Calculated properties

double perovskite Sr₂ZnUO₆, T/K = 300 by r²SCAN => Λ_median of heat-carrying phonons 10 nm, median phonon group velocity (heat-carrying modes) 2.7 km/s, median lifetime of the phonons responsible for heat conduction 4.0 ps